Calculated properties

## MgCN2 (P63/mmc), P on N's site
r2SCAN with HSE06 band edges results
remark: further charges may be stable
spectral width of the emission at T = 300 K (e⁻ capture, initial q = +1): 0.65 eV